harmonic transition-state theory on RPBE//rev-vdW-DF2 predicts that CH3OH* → CH2OH* + H* on Rh(111) at a MeCp precoverage of 1.9 nm⁻² (1.57 nm² cell) (remark: any barrier to entering the layer is left out) has a log10 of the reactive sticking coefficient at 300 °C, neglecting site blocking by the layer of -11.2.

harmonic transition-state theory on r2SCAN+rVV10//rev-vdW-DF2 gives N2H4(ads) → NH2NH(ads) + H(ads) on Ir(211) with 1.6 nm⁻² of preadsorbed hexafluoroacetylacetonate (1.82 nm² cell, hfac: hexafluoroacetylacetonate) (remark: the same calculation in rev-vdW-DF2 missed its lab check on clean surfaces' barriers; any barrier to entering the layer is left out) a log10 of the reactive sticking coefficient at 300 °C, neglecting site blocking by the layer of 0.0.

harmonic transition-state theory on optB88-vdW//rev-vdW-DF2 gives CH3CH2I(a) → CH2CH2I(a) + H(a) on the Mo(110) surface with a preadsorbed fluorine density of 10.7 atoms/nm² (1.12 nm² cell) (remark: the same calculation in rev-vdW-DF2 missed its lab check on clean surfaces' barriers; the layer has a lower arrangement that the search missed; the barrier may be too high, as the path starts above the reactants' lowest state; the layer rearranges into a higher form than its reference, and a lower one may exist; any barrier to entering the layer is left out) a log10 of the reactive sticking coefficient at 300 °C, neglecting site blocking by the layer of -3.6.

harmonic transition-state theory on rev-vdW-DF2 gives N2H4* → NH2NH* + H* on Ru(0001) at a precoverage of 1.3 COD per nm² (1.59 nm² cell, cod: 1,5-cyclooctadiene) (remark: this method missed its lab check on clean surfaces' barriers; any barrier to entering the layer is left out) a log10 of the reactive sticking coefficient at 300 °C, neglecting site blocking by the layer of 0.0.